DFT results

At the r2SCAN on HSE06 geometries level, a pair made of N replacing O and Ge replacing La (N_O–Ge_La) in hexagonal lanthanum(III) oxide [P-3m1] (charge +1, spin 1/2, on the O site with 4 La at a mean 2.39 Å, about C1 symmetry) (remark: this charge is never the stable one) shows a net spin on all the Ge atoms of 0.00 electrons, a net spin on all the La atoms of 0.01 electrons, a net spin on all the N atoms of 0.80 electrons and a net spin on all the O atoms of 0.19 electrons.

According to HSE06, Sn on Ge's site next to interstitial H in diamond-cubic Ge [Fd-3m] (at the measured lattice, charge 0, spin 1/2, about C3v symmetry) (remark: this charge is never the stable one; sensitive to the k-mesh) has a net spin on all the Ge atoms of 0.58 electrons, a net spin on all the H atoms of 0.15 electrons and a net spin on all the Sn atoms of 0.27 electrons.

At the PBEsol on HSE06 geometries level, a pair made of Ge replacing Y and Ge replacing Y (Ge_Y–Ge_Y) in cubic yttrium(III) oxide (charge -1, spin 1/2, on the Y site with 6 O at a mean 2.28 Å and the Y site with 6 O at a mean 2.28 Å, about C1 symmetry) (remark: this charge is never the stable one) shows a net spin on all the Ge atoms of 0.45 electrons, a net spin on all the O atoms of 0.51 electrons and a net spin on all the Y atoms of 0.04 electrons.

At the r2SCAN on HSE06 geometries level, a pair made of Si replacing Zr and Ge replacing Zr (Si_Zr–Ge_Zr) in monoclinic zirconium oxide [P2_1/c] (charge -1, spin 1/2, about C1 symmetry) (remark: this charge is never the stable one) shows a net spin on all the Ge atoms of 0.47 electrons, a net spin on all the O atoms of 0.49 electrons, a net spin on all the Si atoms of 0.00 electrons and a net spin on all the Zr atoms of 0.04 electrons.

At the r2SCAN on HSE06 geometries level, Hg replacing Si (Hg_Si) in zincblende Si0.5Ge0.5 (an ordered alloy, charge +1, spin 3/2, about Td symmetry) (remark: the ground state is unsure; probably depends on the cell's size; sensitive to the k-mesh) shows a net spin on all the Ge atoms of 1.79 electrons, a net spin on all the Hg atoms of 0.29 electrons and a net spin on all the Si atoms of 0.92 electrons.